## Langmuir–Hinshelwood step BH3* + Cl* → BH2* + HCl* on the (110) surface of Mo precovered with 8.9 Cl per nm², A = 1.12 nm²
rev-vdW-DF2 results
r(B···H) of the scissile bond in the transition structure: 1.73 Å
H-Cl bond length in the transition state (forming bond): 1.58 Å
absolute value of the transition-state imaginary frequency, frozen slab: 844 1/cm
q_ads(TS), net Bader charge: -0.95 e
ZPVE correction to the forward barrier height: -0.14 eV

## the reaction BH3* → BH2* + H* on Cu(111)
rev-vdW-DF2 results
r(B···H) of the scissile bond in the transition structure: 2.00 Å
absolute value of the transition-state imaginary frequency, frozen slab: 607 1/cm
q_ads(TS), net Bader charge: -0.36 e
ZPVE correction to the forward barrier height: -0.09 eV